trigonal Pb$_5$SnTe$_6$ (P-3m1); PET-MAD-S 1.6 (machine-learned potential); c$_{44}$ 36.54 GPa; ν$_{VRH}$ 0.275; polycrystalline longitudinal sound velocity 2.927 km s⁻¹; v$_t$ (polycrystal) 1.630 km s⁻¹; Debye temperature derived from elastic moduli 165.7 K
trigonal RbLiSnCl$_6$ (P312), biaxially strained by +1.6% in the (0001) plane; DD-r2SCANH; calculated E$_g$ (direct) 6.758 eV
tetragonal Ti$_4$ZrN$_4$ (I4/m); SevenNet-l3i5 (machine-learned potential); ΔE$_f$ -1.6 eV per atom
tetragonal Be$_2$Mg$_2$OTe$_3$ (P-4m2); r2SCAN; ΔE$_f$ -0.8 eV per atom